First-principles data

Sr2TiGeO6 (space group Fm-3m); LDA; elastic constant C44 132.1 GPa; Poisson's ratio (Hill average) 0.242; longitudinal speed of sound in a polycrystal 8.052 km/s; transverse speed of sound in a polycrystal 4.699 km/s; elastic Debye temperature 693.6 K
YScCSe (space group P-6m2, hexagonal); HSE06; elastic constant C44 78.63 GPa; Poisson's ratio (Hill average) 0.223; longitudinal speed of sound in a polycrystal 6.499 km/s; transverse speed of sound in a polycrystal 3.879 km/s; elastic Debye temperature 485.9 K
SrNi2Sb2 (space group P-3m1, trigonal); PET-OMat-S (machine-learned potential); elastic constant C44 10.29 GPa; Poisson's ratio (Hill average) 0.367; longitudinal speed of sound in a polycrystal 3.714 km/s; transverse speed of sound in a polycrystal 1.700 km/s; elastic Debye temperature 198.3 K
Ga3Al2N2P3 (space group I-4m2, tetragonal); PET-MAD-S 1.6 (machine-learned potential); elastic constant C44 87.83 GPa; Poisson's ratio (Hill average) 0.244; Vickers hardness (empirical estimate) 10.37 GPa; longitudinal speed of sound in a polycrystal 7.138 km/s; transverse speed of sound in a polycrystal 4.154 km/s; elastic Debye temperature 544.2 K
Ta2GeC (space group P6_3/mmc, hexagonal); PET-OMat-S (machine-learned potential); elastic constant C44 146.6 GPa; Poisson's ratio (Hill average) 0.278; longitudinal speed of sound in a polycrystal 5.200 km/s; transverse speed of sound in a polycrystal 2.883 km/s; elastic Debye temperature 394.1 K
Nb4AlSnC2 (space group P-6m2, hexagonal); PET-OMAD-S (machine-learned potential); elastic constant C44 107.7 GPa; Poisson's ratio (Hill average) 0.266; longitudinal speed of sound in a polycrystal 6.083 km/s; transverse speed of sound in a polycrystal 3.434 km/s; elastic Debye temperature 461.4 K
Sc2AgGa3 (space group P3m1, trigonal); PET-OMat-S (machine-learned potential); elastic constant C44 56.86 GPa; Poisson's ratio (Hill average) 0.244; longitudinal speed of sound in a polycrystal 4.929 km/s; transverse speed of sound in a polycrystal 2.868 km/s; elastic Debye temperature 356.5 K
AgMgRhH6 (space group F-43m, cubic); AM05; elastic constant C44 19.72 GPa; Poisson's ratio (Hill average) 0.379; longitudinal speed of sound in a polycrystal 4.397 km/s; transverse speed of sound in a polycrystal 1.941 km/s; elastic Debye temperature 322.5 K
Ba2SrAu (space group P4/mmm, tetragonal); PET-MAD-S 1.6 (machine-learned potential); elastic constant C44 9.82 GPa; Poisson's ratio (Hill average) 0.255; longitudinal speed of sound in a polycrystal 2.444 km/s; transverse speed of sound in a polycrystal 1.402 km/s; elastic Debye temperature 130.7 K
Ge3C (space group P-4m2, tetragonal); PET-OMAD-S (machine-learned potential); elastic constant C44 78.39 GPa; Poisson's ratio (Hill average) 0.265; Vickers hardness (empirical estimate) 8.674 GPa; longitudinal speed of sound in a polycrystal 5.626 km/s; transverse speed of sound in a polycrystal 3.179 km/s; elastic Debye temperature 411.1 K
MgZrIrGa (space group F-43m, cubic); r²SCAN; elastic constant C44 99.32 GPa; Poisson's ratio (Hill average) 0.338
In4NP2Bi (space group P3m1); PBEsol; elastic constant C44 11.76 GPa; Poisson's ratio (Hill average) 0.370; longitudinal speed of sound in a polycrystal 3.664 km/s; transverse speed of sound in a polycrystal 1.662 km/s; elastic Debye temperature 190.2 K